With r²SCAN, we obtain for the boron–sulfur complex (BSi–SO) in α-quartz silica (net charge -1 e) (remark: such values missed their lab check) an O 1s BE shift vs. defect-free bulk in the initial-state approximation (single atom 3.8 Å from the defect centre, higher-valued of 2 environments at this distance) of -0.70 eV and an initial-state O 1s BE shift vs. pristine bulk (one atom, 4.1 Å from defect center) of -0.70 eV.